zinc indium gallium oxide (ZnInGaO4) (R3m), Br-on-O substitution (Br_O), ordered model, O site with 1 Ga and 3 Zn neighbors, q = +1, defect density 1e20 cm⁻³, without phonon-carrier scattering
functional: PBEsol (partly with r²SCAN force constants) + T-matrix and Boltzmann transport
remark: the same calculation in r2SCAN missed its lab check on dopants that give free carriers; the defect's scattering is probably a little low; the real, disordered material conducts heat much less well
mean phonon-defect scattering rate at 0.5 THz (force-constant perturbation only): 0.0072 ns⁻¹
mean phonon-defect scattering rate at 1 THz (force-constant perturbation only): 0.17 ns⁻¹
mean phonon-defect scattering rate at 1.5 THz (force-constant perturbation only): 1.8 ns⁻¹
mean phonon-defect scattering rate at 2 THz (force-constant perturbation only): 36 ns⁻¹
mean phonon-defect scattering rate at 3 THz (force-constant perturbation only): 64 ns⁻¹
mean phonon-defect scattering rate at 4 THz (force-constant perturbation only): 58 ns⁻¹

amorphous Al2O3 on an amorphous InGaZnO4 substrate, O atom (bonded to 1 H at 0.98 Å, 1 Ga at 1.92 Å and 2 In at 2.23 to 2.47 Å; bonded to the added H; 5.8 Å into the amorphous InGaZnO4 from the interface) at C on O's site with added H (charge +7; 4.6 Å into the amorphous InGaZnO4 from the interface) in a stack
functional: PBEsol ΔSCF on HSE06 geometries
remark: atoms' shifts narrowly missed their lab check; one small model of the interface; includes a wider rearrangement of the stack; an unsure alignment; atoms move off their sites
ΔBE(O 1s) vs. the interior mean of defect-free amorphous InGaZnO4: 2.29 eV
oxygen 1s chemical shift excluding final-state screening, referred to the average photoemission line inside the amorphous InGaZnO4 film without the defect: 1.49 eV
screening contribution to the O 1s binding-energy shift with respect to the average inside the a-InGaZnO4 without the defect: 0.80 eV

amorphous In-Ga-O with In:Ga = 2:1, O atom (bonded to 3 In at 2.11 to 2.18 Å), defect-free, melt-quenched sample 7
functional: r²SCAN with semicore states
remark: such values missed their lab check; a learned potential made the glass
oxygen-17 quadrupolar coupling C_Q: 5.98 MHz

Ta(110) with 7.3 F/nm² on the terrace, etch step *TaF3 + *F → TaF4(g) (the Ta is an adatom, and takes F from the terrace), 1.23 nm² surface cell
functional: rev-vdW-DF2//r²SCAN+rVV10
remark: not checked against measurements; the open-shell product is less sure
E_des of the gaseous product: 2.43 eV
ΔE_des of the volatile product from its most stable adsorbed configuration located: 3.16 eV

second transition state in the aqueous cleavage of the Si-H bond of SiH(SiH3)F-H (a cluster model of silicon) by HF, 3 further explicit waters, etchant at 1 mol/L, associative path; at this point: Si-H breaks and H transfer
functional: ωB97M-V/SMD//B3LYP-D4
Si–H(leaving group) Wiberg bond index: 0.37
intrinsic atomic orbital (IAO) charge on the Si center: 1.19 e
IAO atomic charge on the departing H atom: -0.29 e

amorphous multicomponent oxide with In, Ga and Zn cations in a mole ratio of 5:1:6, O atom (of a hydroxyl; neighbours Zn at 1.98 Å (which has 4 O), Zn at 2.00 Å (4 O), In at 2.20 Å (5 O); H at 1.007 Å; 1.01 Å from the defect) at interstitial H (charge +1; as a hydroxyl; nearest metals Zn at 2.4 Å, Zn at 2.4 Å, In at 2.6 Å, Ga at 2.7 Å and In at 2.9 Å)
functional: HSE06 ΔSCF on r²SCAN geometries
remark: a learned potential made the glass; without the cell's charged background, about 0.2 eV higher per unit of positive charge
ΔEB(O 1s) with respect to the pristine-film O average: 2.06 eV

solid Mo(C5H8N2)(CO)5 (C5H8N2 has SMILES Cn1[c-][n+](C)cc1), molecular crystal, space group Cc, 4 formula units per primitive cell, hypothetical packing copied from the Cr analogue
functional: PBE0-D4//rev-vdW-DF2
remark: the same calculation in rev-vdW-DF2 missed its lab check on differences between like compounds
static energy of sublimation ΔE_sub, phonons and molecular vibrations excluded: 104.0 kJ mol⁻¹
latent heat of sublimation at 298 K: 98.6 kJ mol⁻¹
D4 London dispersion contribution to the sublimation energy (no vibrations): 103.0 kJ mol⁻¹

alpha-quartz SiO2 (P3221), C on Si's site next to N on O's site, in its lowest form at each charge
functional: HSE06
remark: not checked against measurements
relaxation volume ΔV_rel of the -1 charge state, Fermi energy at the valence band edge: -26.8 Å³
relaxation volume at charge -1, Fermi level at the bottom of the conduction band: -43.6 Å³
linear strain dependence of the formation energy under in-plane biaxial tension on (001), defect charge -1, Fermi level pinned at the valence band edge: 88 meV/%
lowest slope of formation energy vs. tensile strain among defect orientations, uniaxial stress along [100], charge -1, Fermi level at the valence band maximum: 18 meV/%
max. dE_f/dε over orientations (uniaxial stress ∥ [100], tensile ε > 0, q = -1, EF = E_VBM): 55 meV/%

monoclinic Ga2O3, vacancy–Mg complex (V_Ga–Mg_Ga), Ga sites with 4 O ligands, mean bond length 1.84 Å, and 4 O ligands, mean bond length 1.84 Å, net spin moment 1 μB when the charge is +1 and 2 μB when it is 0, metastable geometry at charge 0
functional: HISS
remark: the same atoms are lower as another defect; one charge is never the lowest (negative U); the pair isn't bound at some charges; from an extrapolated curve; such values missed their lab check
structural relaxation energy of the q = 0 state from the atomic positions of the q = +1 state: 4.68 eV

amorphous multicomponent oxide with In, Ga and Zn cations in a mole ratio of 2:3:1, In atom (bonded to 6 O; 2.41 Å from the defect) at an O vacancy holding one H (charge -1; as H on metal; the missing O was bonded to 3 In and 1 Ga; nearest metals Ga at 2.0 Å, In at 2.3 Å, In at 2.3 Å, In at 2.4 Å and Ga at 2.8 Å)
functional: r²SCAN
remark: such values missed their lab check, which had only other elements; a learned potential made the glass; it may ionize in a larger cell; metals trap two of the electrons, and in HSE06 such forms are almost never as stable as charge +1; includes a lasting rearrangement of the glass
¹¹⁵In NQCC (C_Q): 260 MHz
electric field gradient asymmetry parameter: 0.52

fluorinated rutile-type SnO2(110) with 4.7 F/nm² in on-top sites and 4.7 F/nm² in bridge sites, surface F atom (bonded to Mo of the adsorbate; 0.9 Å above the adsorbate-free surface's top heavy atom) beside reacted MoO2Cl2 (turned into Cl2FMoO2 (with F from the slab, on F and Sn)), surface coverage 0.78 nm⁻²
functional: r²SCAN on r²SCAN+rVV10 geometries
remark: other products may be lower
Bader charge on F in the ground state: -0.63 e
QTAIM charge of F in the presence of the core hole, including the hole's charge: 0.02 e

otherwise H-covered diamond(001)-2×1, reaction NH2* → NH* + H* (decomposition of an adsorbed fragment; the group's H moves to a surface C atom that is bonded to its site) at the two atoms of one dimer (C-NH2 and bare C), 1.01 nm² surface cell
functional: HSE06-D3(BJ)//r²SCAN+rVV10
remark: not checked against measurements
reaction energy: -0.28 eV